monoclinic HfO₂ (No. 14), ruthenium-for-hafnium substitution, charge -3, spin 1/2, about C1 symmetry, nucleus: O with 3 Hf at 2.04 to 2.15 Å, 3.13 Å from the atom with the most spin; HSE (remark: this charge is never the stable one); isotropic part of the ¹⁷O hyperfine tensor -9.79 MHz; ¹⁷O anisotropic hfi parameter (A∥ − a)/2 -2.21 MHz; C_Q(¹⁷O) 1.00 MHz; η 0.25; N↑ − N↓ in the atom's Voronoi cell 0.020 electrons; site-projected net spin of s character (PAW sphere) 0.001 electrons
α-quartz SiO2 (P3221), Cr on Si's site, charge +1, spin 1/2, about C2 symmetry, nucleus: O with 1 Si at 1.67 Å and 1 Cr at 1.68 Å, 1.68 Å from the atom with the most spin, mean of 2 alike; PBEsol on HSE06 geometries; isotropic part of the ¹⁷O hyperfine tensor 0.16 MHz; ¹⁷O anisotropic hfi parameter (A∥ − a)/2 -10.4 MHz; C_Q(¹⁷O) -3.83 MHz; N↑ − N↓ in the atom's Voronoi cell 0.039 electrons
monoclinic O₂Zr (No. 14), interstitial zirconium, charge +3, spin 1/2, about C1 symmetry, nucleus: O with 4 Zr at 2.07 to 2.30 Å, 4.02 Å from the atom with the most spin; PBEsol on HSE06 geometries; isotropic part of the ¹⁷O hyperfine tensor -0.11 MHz; ¹⁷O anisotropic hfi parameter (A∥ − a)/2 -2.30 MHz; C_Q(¹⁷O) 0.70 MHz; N↑ − N↓ in the atom's Voronoi cell 0.018 electrons
wurtzite OZn, platinum-for-zinc substitution, charge +1, spin 1/2, about Cs symmetry, nucleus: O with 3 Zn at 1.96 to 1.98 Å and 1 Pt at 2.21 Å, 2.21 Å from the atom with the most spin; PBEsol on HSE06 geometries; isotropic part of the ¹⁷O hyperfine tensor -101 MHz; ¹⁷O anisotropic hfi parameter (A∥ − a)/2 -33.2 MHz; C_Q(¹⁷O) -4.40 MHz; N↑ − N↓ in the atom's Voronoi cell 0.215 electrons
rutile O₂Ti (No. 136), pair made of an aluminum-for-titanium substitution and a vacancy on the oxygen sublattice, charge 0, spin 1/2, about C1 symmetry, nucleus: O with 3 Ti at 1.86 to 2.00 Å, 2.0 Å from the atom with the most spin; HSE; isotropic part of the ¹⁷O hyperfine tensor 8.28 MHz; ¹⁷O anisotropic hfi parameter (A∥ − a)/2 -4.21 MHz; N↑ − N↓ in the atom's Voronoi cell 0.015 electrons; site-projected net spin of s character (PAW sphere) -0.001 electrons; p-orbital spin population in the atom's PAW sphere -0.013 electrons
α-Al2O3 (R-3c), Cu on Al's site, charge +1, spin 1/2, about C1 symmetry, nucleus: O with 3 Al at 1.87 to 1.99 Å and 1 Cu at 1.92 Å, 1.92 Å from the atom with the most spin; DD-PBE0 on HSE06 geometries; isotropic part of the ¹⁷O hyperfine tensor -36.6 MHz; ¹⁷O anisotropic hfi parameter (A∥ − a)/2 -18.2 MHz; C_Q(¹⁷O) -6.54 MHz; N↑ − N↓ in the atom's Voronoi cell 0.100 electrons
β-Ga₂O₃, pair made of a carbon-for-oxygen substitution and an interstitial hydrogen atom, charge 0, spin 1/2, on the O site with 3 Ga at a mean 1.91 Å, about Cs symmetry, nucleus: O with 3 Ga at 1.84 to 1.94 Å, 3.0 Å from the atom with the most spin, mean of 2 alike; r²SCAN on HSE06 geometries (remark: this charge is never the stable one; in a test radical the isotropic part was over 25% off the all-electron value); isotropic part of the ¹⁷O hyperfine tensor -7.12 MHz; ¹⁷O anisotropic hfi parameter (A∥ − a)/2 -2.90 MHz
InGaZnO4 (P2/m), Al on Ga's site next to a vacancy of Zn, Ga and Zn ordered in rows, charge -1, spin 1/2, about C1 symmetry, nucleus: O with 3 In at 2.09 to 2.10 Å, 3.07 Å from the atom with the most spin; DD-PBE0 on HSE06 geometries (remark: this charge is never the stable one); isotropic part of the ¹⁷O hyperfine tensor -8.54 MHz; ¹⁷O anisotropic hfi parameter (A∥ − a)/2 -5.80 MHz; C_Q(¹⁷O) 3.51 MHz; N↑ − N↓ in the atom's Voronoi cell 0.032 electrons